Li$_3$CoMn$_2$O$_6$ [No. 5] by r2SCAN+U -> valence-band separation E$_{v1}$ − E$_{v2}$ within the VBM spin channel 0.41 eV
AgMg(CO$_3$)$_2$ [No. 2] by r²SCAN -> valence-band separation E$_{v1}$ − E$_{v2}$ within the VBM spin channel 0.26 eV
TaMo$_2$O$_6$ [No. 102] by r2SCAN+U -> valence-band separation E$_{v1}$ − E$_{v2}$ within the VBM spin channel 0.57 eV
Cs$_2$AgCrI$_6$ [No. 225] by r2SCAN+U+rVV10 -> valence-band separation E$_{v1}$ − E$_{v2}$ within the VBM spin channel 0.00 eV
Sr$_2$FeNbO$_6$ [No. 87] by r2SCAN+U -> valence-band separation E$_{v1}$ − E$_{v2}$ within the VBM spin channel 0.00 eV
MnIn$_2$Se$_3$S [No. 1] by r2SCAN+rVV10 -> valence-band separation E$_{v1}$ − E$_{v2}$ within the VBM spin channel 0.10 eV
SrCoN$_3$ [No. 12] by r²SCAN -> valence-band separation E$_{v1}$ − E$_{v2}$ within the VBM spin channel 0.00 eV
NaCu$_6$InO$_8$ [No. 200] by r²SCAN -> valence-band separation E$_{v1}$ − E$_{v2}$ within the VBM spin channel 0.09 eV
K$_3$MgMn$_2$Cl$_9$ [No. 164] by r2SCAN+U+rVV10 -> valence-band separation E$_{v1}$ − E$_{v2}$ within the VBM spin channel 0.00 eV
Tl2MoCl6 [I4/mmm] by r2SCAN+U+rVV10 -> valence-band separation E$_{v1}$ − E$_{v2}$ within the VBM spin channel 0.00 eV
MnGa$_2$O$_4$ [No. 12] by r2SCAN+U -> valence-band separation E$_{v1}$ − E$_{v2}$ within the VBM spin channel 0.10 eV
AmO$_2$(IO$_3$)$_2$ [No. 14] by r2SCAN+rVV10 -> valence-band separation E$_{v1}$ − E$_{v2}$ within the VBM spin channel 0.00 eV
TiTaV$_2$O$_6$ [No. 1] by r2SCAN+U -> valence-band separation E$_{v1}$ − E$_{v2}$ within the VBM spin channel 0.10 eV
Ba2CaYCo8O14 [P1] by r2SCAN+U -> valence-band separation E$_{v1}$ − E$_{v2}$ within the VBM spin channel 0.02 eV
C7H9CuNO7P2 [P-1] by r2SCAN+rVV10 -> valence-band separation E$_{v1}$ − E$_{v2}$ within the VBM spin channel 0.05 eV
AgMnAuO$_4$ [No. 74] by r2SCAN+U -> valence-band separation E$_{v1}$ − E$_{v2}$ within the VBM spin channel 0.08 eV
KCo$_2$ScF$_8$ [No. 12] by r2SCAN+U -> valence-band separation E$_{v1}$ − E$_{v2}$ within the VBM spin channel 0.15 eV
NaTcCl$_5$ [No. 15] by r2SCAN+rVV10 -> valence-band separation E$_{v1}$ − E$_{v2}$ within the VBM spin channel 0.08 eV
CsGdFeO$_3$ [No. 11] by r2SCAN+U -> valence-band separation E$_{v1}$ − E$_{v2}$ within the VBM spin channel 0.14 eV
Y$_3$Ti$_4$O$_{12}$ [No. 62] by r2SCAN+U -> valence-band separation E$_{v1}$ − E$_{v2}$ within the VBM spin channel 0.00 eV
EuGdAl$_3$O$_7$ [No. 4] by r²SCAN -> valence-band separation E$_{v1}$ − E$_{v2}$ within the VBM spin channel 0.00 eV
Cu$_2$GaCrO$_4$ [No. 164] by r2SCAN+U -> valence-band separation E$_{v1}$ − E$_{v2}$ within the VBM spin channel 0.00 eV
C6H10EuN3O11P2 [C2/c] by r2SCAN+rVV10 -> valence-band separation E$_{v1}$ − E$_{v2}$ within the VBM spin channel 0.00 eV
Y$_2$MnO$_2$Se$_2$ [No. 12] by r²SCAN -> valence-band separation E$_{v1}$ − E$_{v2}$ within the VBM spin channel 0.93 eV